Calculated properties

UFr3F7 (space group Cm); r2SCAN+U; theoretical band gap: 2.10 eV